DFT results

Formula & Symmetry & Functional & Result \\
\hline
Zr4Co4AlSn & C2/m, monoclinic & MACE-MPA-0 (machine-learned potential) & K_0 140 GPa \\
CaHgGe & P63mc & r²SCAN & volumetric mass density 7.430 g/cm^3; mean nearest-neighbour (NN) spacing 2.844 angstrom; a 4.598 angstrom; c-axis length 7.650 angstrom; shortest interatomic distance involving Hg 2.737 angstrom \\